Cu2SiS2Te in #44 by DFT-PBEsol -> formation energy -0.34 eV/atom
titanium disulphide, 2D form by MACE-MPA-0 (machine-learned potential) -> mean in-plane stiffness (2D Young's modulus) 85.04 N/m
Cr2TaMoC4 (chromium tantalum molybdenum carbide) in #25 by DFT-PBEsol -> N(E) within ~0.2 eV of EF 0.472 states/eV per atom
AgPtAu6 intermetallic in #139 by MACE-MPA-0 (machine-learned potential) -> polycrystalline shear modulus in the Voigt-Reuss-Hill approximation 26.54 GPa, E_Hill 74.83 GPa, single-crystal elastic constant C11 161.9 GPa, single-crystal elastic constant C12 121.3 GPa, single-crystal elastic constant C13 130.3 GPa, single-crystal elastic constant C33 159.8 GPa
NaBi intermetallic in #194 by DFT-PBEsol -> volume per atom 29.7 Å3/atom
Rh7Ni5 in Pmm2 by DFT (r2SCAN) -> N(E) within ~0.4 eV of EF 1.206 states/eV per atom, degree of spin polarisation around EF -21.61 %, highest spin magnetic moment among all atomic sites 0.965 μ_B
V7Ge (vanadium germanide) in #139 by DFT-PBEsol -> formation energy -0.14 eV/atom
In3Al3As5Sb in #156 by LAK -> median energy of optical excitations 4.463 eV